Simulation summary

Within r²SCAN+rVV10, tetragonal (P42/nmc) Hf0.5Zr0.5O2 with Gd on 12.5% of the cation sites, Ge on 6.25% of the cation sites and compensating vacancies on 3.12% of the O sites (stress-free, one quasi-random Hf13Zr13Gd4Ge2O62 cell) (remark: this method missed its lab check) is found to have an energy above the polar orthorhombic phase (Pca2_1) of -40.9 meV per formula unit.
Within r²SCAN on r²SCAN+rVV10 geometries, one N2 molecule in amorphous phase of Si2N2O (deepest energy well in a single cell, centered 2.62 Å from the closest atom of the undisturbed matrix, with a closest contact of 2.55 Å between N and O) (remark: not checked against measurements; a learned potential made the glass; for the intact gas, which may also react with the glass) is found to have a solution energy E_sol (gas-phase reference, negative = bound) of 0.52 eV.
Cl in fcc Ir (at the Σ3 (111)[1-10] coherent twin STGB) (Ir-site substitution, solute areal density 1.3 nm⁻²) was studied in PBEsol + Landauer transport (remark: the same calculation in r2SCAN missed its lab check on pure metals' clean boundaries; may not be converged), where its additional specific resistance due to the solute equals 0.102 fΩ m², its area-normalized resistance equals 0.198 fΩ m², its average reflection probability R equals 27.5 % and its Landauer–Büttiker conductance per unit area equals 1.388 ×10¹⁵ S/m².
Within rev-vdW-DF2 on r²SCAN+rVV10 geometries, the reaction La-O + H2O → La-OH + H-O of one molecule with one La-O bond in amorphous phase of La2Si2O7 (at a representative 2.64 Å La–O bond, with the attacked La coordinated by 8 O, and the leaving O by 1 Si and 3 La at 94°, 98° and 113° to that bond) (remark: the same calculation in r2SCAN+rVV10 missed its lab check on reaction energies; a learned potential made the glass; other bonds change too; the search is unsure in glasses with a metal; the attacked bond doesn't fully break) is found to have an energy of the product minus that of the free molecule plus the empty glass of -0.16 eV.
Within r²SCAN+rVV10, single Sc atom on freestanding 1T-ZrS2 monolayer with one S vacancy in the top S layer (adsorption from the upper side, 47 sheet atoms per supercell) is found to have a HOMO energy relative to the vacuum level on the atom's side of -4.65 eV and an energy of the lowest unoccupied state referenced to the atom-side vacuum level of -4.52 eV.
the net reaction W(CO)6(g) + Si2H6(g) = WSi2(s) + 6CO(g) + 3H2(g) was studied in ωB97M-V with measured sublimation enthalpies and rev-vdW-DF2's formation energy of the solid (remark: this method missed its lab check), where its ΔH_rxn(298 K) equals 0.80 eV.
the reactant complex of the gas-phase addition MoO2I2 + CH3OH → Mo(OHCH2O)(OH)I2 (singlet) was studied in ωB97X-D3(BJ), where its r_H–C (bond cleaved in the reaction) equals 1.10 Å, its Mayer bond index of the H-C bond that the reaction cleaves equals 0.97, its H-O bond distance (bond that forms during the reaction) equals 2.76 Å, its H–O Mayer BO (bond made in the reaction) equals 0.00, its C-O bond distance (bond that forms during the reaction) equals 3.01 Å and its C–O Mayer BO (bond made in the reaction) equals 0.00.
Within PBE0-D3(BJ)//ωB97X-D3(BJ), the gas-phase dissociative ionization e⁻ + SiCpMe → SiCp⁺ + CH3 + 2 e⁻ (remark: not checked against measurements) is found to have a 0 K thermochemical limit for the reaction of 7.86 eV.
Within RPBE on r²SCAN geometries, Ni_W in hexagonal tungsten carbide (space group P-6m2, No. 187) (chemical-potential range limited by precipitation of the pure elements or by vacancies forming spontaneously, without other compounds as competing phases) (remark: not checked against measurements) is found to have an E_sol(Ni), W-rich, μ_Ni = E_bulk(Ni) of 3.26 eV and an E_sol(Ni), C-rich, μ_Ni = E_bulk(Ni) of 2.85 eV.
Cu_i in cubic indium(III) oxide (using elemental reference phases for the atomic chemical potentials) was studied in r²SCAN with HSE06 band edges (remark: a lower state may be missing; not checked against measurements), where its midgap formation energy equals 1.02 eV and its defect charge state q (EF at midgap) equals 2 e.
Within rev-vdW-DF2, 3R-stacked bilayer MoSe2 (AbA BcB) (planes listed from the bottom, A/B/C for anions, vertical displacement field given as D/ε0, positive values point upward, atomic coordinates frozen) (remark: not checked against measurements) is found to have a calculated Eg at -2 V/nm of 1.178 eV, a calculated Eg at -1 V/nm of 1.185 eV, a calculated Eg at -0.4 V/nm of 1.184 eV, a calculated Eg at 0 V/nm of 1.181 eV, a calculated Eg at 0.4 V/nm of 1.176 eV and a calculated Eg at 1 V/nm of 1.167 eV.
Within HSE06, N_i in α-quartz silica (space group P3221, No. 154) (spin state with total moment 1 μB for defect charge -2 and 0 μB for defect charge -3, metastable form of the defect at charge -2) (remark: one charge is never the lowest (negative U); an unsure charge correction; one vibration describes it poorly; such barriers missed their lab check, and real ones can be far lower) is found to have a classical electron capture barrier at charge -2 from the configuration coordinate diagram of 0.00 eV and a Marcus barrier height for electron trapping at the defect with charge -2 of 0.01 eV.
Interstitial Co in rutile SnO2 (space group P42/mnm) (in the growth that favours it most, with chemical potentials relative to the elements of 0 eV for Co) was studied in r²SCAN with HSE06 band edges (remark: a lower state may be missing; an unsure finite-size correction; not checked against measurements), where its defect formation energy of the +3 charge state for EF at the valence band edge equals -4.81 eV and its midgap formation energy equals -0.53 eV.
the Al_Si substitutional defect at the Σ11 (113) symmetric [1-10]-tilt grain boundary in fluorite CoSi2 (1 solute atom per 0.94 nm²) was studied in RPBE (remark: not checked against measurements; the fracture surfaces are metastable), where its Δ(2γ_int) per solute atom in the Rice-Wang model, solute at its most stable site on either fracture surface (negative = embrittling) equals 0.24 eV.
the bond scission of adsorbed CH3CHCH2 that gives CH2CHCH2* and H* on cobalt (0001) was studied in r²SCAN+rVV10//rev-vdW-DF2 (remark: the same calculation in rev-vdW-DF2 missed its lab check), where its barrier height from the adsorbed reactant to the transition state equals 0.69 eV and its saddle-point energy with respect to the gaseous reactant equals -0.66 eV.
Within r²SCAN+rVV10, a free-standing (101) film of 5 cation layers cut from tetragonal (P42/nmc) ZrO2 (indexed on a 3.6 × 3.6 × 5.2 Å cell, with 1 H2O taken up on each face per 45 Å² cell) (remark: not checked against measurements) is found to have an interlayer spacing between cation layers 1 and 2 (numbered from the surface, averaged over both faces) of 2.944 Å and an interlayer spacing between cation layers 2 and 3 (numbered from the surface, averaged over both faces) of 2.958 Å.